Computed values

HfTiO4 (space group C2/m), (110) surface, 10.9 Å film | MACE-MPA-0 (machine-learned potential) | surface energy per unit area 0.6 J/m²
WMnCo2P2 (space group Pmn21), (100) surface, 7.1 Å film | DFT-PBEsol | surface energy per unit area 2.6 J/m²
W2MoSi6 (space group Immm), (001) surface, 9.7 Å film | PET-OMAD-S (machine-learned potential) | surface energy per unit area 2.8 J/m²
fcc NiH, (110)-oriented surface, thickness t = 9.1 Å | DFT (LDA) (remark: doubtful: it includes the strain energy of another functional's geometry) | surface energy per unit area 2.1 J/m²
LiSc (space group No. 129), (100)-oriented surface, thickness t = 9.6 Å | MACE-MPA-0 (machine-learned potential) | surface energy per unit area 0.9 J/m²
TaMo (space group No. 65), (100)-oriented surface, thickness t = 6.4 Å | DFT-PBE (remark: doubtful: it includes the strain energy of another functional's geometry) | surface energy per unit area 3.3 J/m²
alpha-NiS (space group P63/mmc), (10-10) surface, 5.9 Å film | DFT-PBEsol | surface energy per unit area 0.5 J/m²
PtNi₅ (space group No. 65), (100)-oriented surface, thickness t = 3.6 Å | DFT-PBE | surface energy per unit area 2.1 J/m²
Cr₃GeN (space group No. 113), (100)-oriented surface, thickness t = 10.6 Å | PET-MAD-S 1.6 (machine-learned potential) | surface energy per unit area 2.4 J/m²
rock-salt AgCl, (001)-oriented surface, thickness t = 8.4 Å | DFT (r2SCAN) (remark: doubtful: it includes the strain energy of another functional's geometry) | surface energy per unit area 0.3 J/m²
TiNiSi (space group P4/nmm), (100) surface, 9.0 Å film | MACE-MPA-0 (machine-learned potential) | surface energy per unit area 2.3 J/m²
Ta₄VC₅ (space group No. 71), (010)-oriented surface, thickness t = 6.6 Å | DFT-PBE (remark: doubtful: it includes the strain energy of another functional's geometry) | surface energy per unit area 1.5 J/m²
In2GaSb3 (space group I-4m2), (100) surface, 4.6 Å film | DFT-PBE | surface energy per unit area 0.3 J/m²
TiSi (space group No. 194), (101̄0)-oriented surface, thickness t = 8.9 Å | DFT-PBE (remark: doubtful: it includes the strain energy of another functional's geometry) | surface energy per unit area 1.4 J/m²
Si₉C (space group No. 160), (112̄0)-oriented surface, thickness t = 5.5 Å | PET-MAD-S 1.6 (machine-learned potential) | surface energy per unit area 1.3 J/m²
Mg₂SnZnO₄ (space group No. 107), (110)-oriented surface, thickness t = 6.5 Å | SevenNet-l3i5 (machine-learned potential) | surface energy per unit area 0.2 J/m²